RPBE on rescaled r2SCAN geometries predicts that a free-standing 0.22 nm thick (110) film of wolfram (W) (Im-3m, No. 229) (1 atomic layer, 300 K, current along [001]) (remark: not checked against measurements) has a ballistic conductance normalised to width of 9.69 G₀/nm, a Sharvin conductance per unit area of 3.32 ×10¹⁵ S/m², a conductance per unit cross section relative to bulk in the ballistic limit of 3.69 and a CRTA conductivity divided by the bulk value at identical τ of 2.97.
PBE0-D3(BJ) predicts that the gas-phase reaction Ag(OtBu) → Ag + OtBu has a d(Ag-O) to the leaving ligand in the reactant of 2.029 angstrom, a total Wiberg-Mayer bond order to the leaving ligand of 0.64, a relaxed force constant of the cleaved bond, before cleavage of 191 N/m, a Σq_Bader over the atoms of the leaving ligand, reactant state of -0.55 e and an electronic dissociation energy to unrelaxed fragments of 176 kJ mol⁻¹.
r²SCAN gives CdPd₃O₄ (cadmium palladium oxide) (Pm-3n, No. 223) a cell parameter a of 5.757 angstrom. In the lab, it shows a = 5.741 Å (NaxPt3O4 type).
CCSD(T)//ωB97X-D3(BJ) gives Br⁻ formation from gaseous CoCl₂Br by electron-induced ion-pair dissociation, leaving CoCl₂⁺ (remark: not checked against measurements; some of this molecule's thresholds have a large triples correction) a thermochemical threshold at 0 K of 8.63 eV.